At the SevenNet-l3i5+D3(BJ) (machine-learned potential) level, Bi5SbTe9 [Cm] shows an atomic volume of 33.2 A^3/atom.